First-principles data

- bare W(110) slab, surface W atom (bonded to H and 10 W, and to Si of the adsorbate; level with the adsorbate-free surface's top heavy atom) beside reacted SiH2Cl2 (split into SiH2 (on W) and 2 × Cl (on W)), coverage 0.88 per nm²: r2SCAN ΔSCF on r2SCAN+rVV10 geometries (remark: its lab check passed, but had no case like this; other products may be lower) W 4f7/2 XPS peak position on a Fermi-referenced binding-energy scale calibrated with one measured line 31.10 eV, W 4f7/2 core-level shift with respect to the substrate line -0.29 eV, W 4f7/2 BE shift from the substrate line (initial-state part only) -0.24 eV, relaxation contribution to the W 4f7/2 chemical shift with respect to the substrate peak -0.05 eV